DFT results

Q: What does PBEsol give for Fe9AlZn2 (P-3m1)?
A: The density of states within about 0.4 eV of the Fermi energy is 0.854 states/eV per atom, the spin polarization around the Fermi energy is -5.56 %, the G_VRH is 53.45 GPa, the Young's modulus (Voigt–Reuss–Hill average) is 143.5 GPa, the highest Γ-point phonon frequency of the simulation cell is 379.8 cm⁻¹ and the maximum spin magnetic moment on a single atom is 2.324 Bohr magnetons.

Q: What does PBEsol give for PtCoNi2Ge2 (P4mm)?
A: The density of states within about 0.4 eV of the Fermi energy is 0.802 states/eV per atom, the highest Γ-point phonon frequency of the simulation cell is 345.0 cm⁻¹ and the ΔH_mix relative to PtNi3Ge2 (P4mm) and PtCo3Ge2 (P4mm) is 6.047 meV per atom.

Task: estimate the r2SCAN+SOC result for RuIr2 (Cmcm).
Answer: density of states within about 0.4 eV of the Fermi energy 1.004 states/eV per atom

Task: estimate the r2SCAN result for Hf5Sc3In (Fmm2).
Answer: density of states within about 0.4 eV of the Fermi energy 1.179 states/eV per atom, highest Γ-point phonon frequency of the simulation cell 215.6 cm⁻¹ and ΔH_mix relative to Sc8In (I4/mmm) and Hf8In (I4/mmm) 43.98 meV per atom

Task: estimate the LDA result for Au10SnGe (P-1).
Answer: density of states within about 0.4 eV of the Fermi energy 0.326 states/eV per atom

Task: estimate the HSE06 result for WTiSiGe3 (C2).
Answer: density of states within about 0.4 eV of the Fermi energy 0.256 states/eV per atom

Task: estimate the BEEF-vdW result for HgO2 (Pa-3) (P = 5 GPa).
Answer: density of states within about 0.4 eV of the Fermi energy 0.290 states/eV per atom

Q: What does PBEsol give for Mn6GaSn2Si3 (Cmmm)?
A: The density of states within about 0.4 eV of the Fermi energy is 0.897 states/eV per atom, the spin polarization around the Fermi energy is -46.56 %, the highest Γ-point phonon frequency of the simulation cell is 343.9 cm⁻¹ and the maximum spin magnetic moment on a single atom is 1.630 Bohr magnetons.

Q: What does HSEsol give for NbVN2 (Pmm2) ((1,1) superlattice)?
A: The density of states within about 0.4 eV of the Fermi energy is 0.074 states/eV per atom, the G_VRH is 269.6 GPa, the Young's modulus (Voigt–Reuss–Hill average) is 651.2 GPa, the Poisson's ratio (Hill) is 0.208, the polycrystalline P-wave velocity is 9.794 km/s and the polycrystalline shear wave velocity is 5.948 km/s.

Task: estimate the rev-vdW-DF2 result for La2AsSb (R-3m).
Answer: density of states within about 0.4 eV of the Fermi energy 0.202 states/eV per atom

Q: What does PBEsol give for Ca5Mg (P4/mmm)?
A: The density of states within about 0.4 eV of the Fermi energy is 1.115 states/eV per atom.

Task: estimate the AM05 result for MnNi3 (R-3m).
Answer: density of states within about 0.4 eV of the Fermi energy 1.235 states/eV per atom, spin polarization around the Fermi energy 9.88 % and maximum spin magnetic moment on a single atom 3.153 Bohr magnetons
As measured, MnNi3 (Pm-3m) has an ordered moment of 3.18 μB (powder, for Mn, ordered, W = 0.905, neutron diffraction).